First-principles data

HSE12 run on LiSn2Cl5 [P1, no. 1], (001)-plane biaxial strain: +1% finished: theoretical electronic band gap = 3.56 eV